[time-dependent r2SCAN] Zn3RuSc2 (R-3m): position of the main maximum of −Im(1/ε) in TD-DFT = 15.8 eV